Calculated properties

Pd5Co2Fe (#65) by SevenNet-0 (machine-learned potential) -> bulk modulus 159 GPa
AlFe2RuC (#123) by MACE-MPA-0 (machine-learned potential) -> bulk modulus 182 GPa
ZrB (#62) by DFT-PBEsol -> bulk modulus 179 GPa
Zn2PdMg4 (#166) by MACE-MPA-0 (machine-learned potential) -> bulk modulus 50 GPa
OsBaGeO6 (#162) by MACE-MPA-0 (machine-learned potential) -> bulk modulus 54 GPa
B2 RuV by PET-OMat-S (machine-learned potential) -> bulk modulus 227 GPa
AlPt2Lu (#225), lattice fixed to that of ScPt2Al by DFT (r2SCAN) -> bulk modulus 216 GPa
Au5La (#216) by vdW-DF-C09 -> bulk modulus 153 GPa
C2Cl4N3As (#63) by rVV10 -> bulk modulus 14 GPa
AlAgCu4 (#12) by DFT (r2SCAN) -> bulk modulus 142 GPa
IrNb (#123) by DFT (LDA) -> bulk modulus 301 GPa; vs expt.: bulk modulus 301 GPa (CuAu type)
TiZrCN (P4/mmm) by DFT-PBEsol -> bulk modulus 263 GPa
Al5Sr4Si (#38) by DFT (r2SCAN) -> bulk modulus 39 GPa
Fe9Ge (#12) by MACE-MPA-0 (machine-learned potential) -> bulk modulus 196 GPa
CdSnS (P21/m) by DFT-PBEsol -> bulk modulus 33 GPa
Rh2MnS4 (#227) by DFT (r2SCAN) -> bulk modulus 104 GPa
Ir2RuZr (#123) by DFT (r2SCAN) -> bulk modulus 274 GPa
PtCo4Ti (#216) by EAM (force field) -> bulk modulus 205 GPa
AlS2 (#2) by BEEF-vdW -> bulk modulus 16 GPa
Sc4NiPd2Zn (R-3m) by hybrid DFT (HSE06) -> bulk modulus 105 GPa
ZnSiO3 (#62) by rigid-ion Morse (force field) -> bulk modulus 243 GPa; vs expt.: ZnSiO3 (high-pressure P21/c clinopyroxene): bulk modulus 68 GPa (high-pressure phase, K0 referred to zero pressure)
InTiF6 (#148) by SevenNet-l3i5 (machine-learned potential) (remark: doubtful: it relaxed to a cell whose proportions differ from the given one's by over 8%) -> bulk modulus 44 GPa
HfV4C5 (R-3m) by SevenNet-l3i5 (machine-learned potential) -> bulk modulus 291 GPa
Ce3FeSn (Pm-3m) by PET-OMat-S (machine-learned potential) -> bulk modulus 61 GPa
Cd5STe4 (#44) by PET-OMat-S+D3(BJ) (machine-learned potential) -> bulk modulus 42 GPa
D022 Al3Ta by MACE-MPA-0 (machine-learned potential) -> bulk modulus 161 GPa
GaPdW4S8 (#216) by DFT (r2SCAN) -> bulk modulus 129 GPa
PbNa2I4 (#74), Imma configuration, 62% heteroatomic pairs by PET-OMat-S (machine-learned potential) -> bulk modulus 14 GPa
VTaO4 (#26) by DFT (r2SCAN) -> bulk modulus 103 GPa
GaAlBP3 (Cm), on the lattice of GaAlBAs3 by DFT-PBEsol -> bulk modulus 57 GPa
Au3AlO6 (#2) by DFT-PBEsol (remark: doubtful: it relaxed to a cell whose proportions differ from the given one's by over 8%) -> bulk modulus 140 GPa
Ti2Zr2O (P4/mmm) by DFT (r2SCAN) -> bulk modulus 143 GPa